First-principles data

amorphous SiO2 with 4.1 OH per nm², etch step (*O)2Si(OH)2 + HF(g) + NH3(g) → (*O)2SiF(OH) + H2O(g) + NH3(g) (HF replacing OH, with NH3 as the proton's relay), at a site where one Si atom starts bonded to O at 1.60, O at 1.63, O at 1.64, O at 1.64 Å, 1.45 nm² cell | RPBE//r2SCAN+rVV10 (remark: not checked against measurements; a proton is already shared or passed in the adsorbed state; one patch of a glass that a learned potential made; one site of one small amorphous model; the surface is metastable, as it has a lower form) | co-adsorption energy of both molecules before reaction (negative if bound): -1.20 eV
β-Si3N4(0001) surface with 6.0 NH2/nm² and 6.0 NH/nm², reaction N-Zr(C5H5)(NMe2)2* + NH3 + NH3 → N-Zr(C5H5)(NH2)(NMe2)* + HNMe2 + NH3 (co-reactant's ligand exchange; following N-H* + ZrCp(NMe2)3 → N-Zr(C5H5)(NMe2)2* + HNMe2; the grafted Zr is bonded to one NH of the surface), computational cell spanning 1.50 nm^2 | r2SCAN+rVV10 (remark: not checked against measurements) | co-adsorption energy of both molecules before reaction (negative if bound): -0.71 eV | reaction energy (from the separated reactants to the separated products): 0.24 eV | reaction energy (from the separated reactants to the separated products, at the best site found): -0.04 eV | reaction energy (from the separated reactants to the adsorbed products, before desorption): -0.42 eV | desorption energy of both gaseous products: 0.66 eV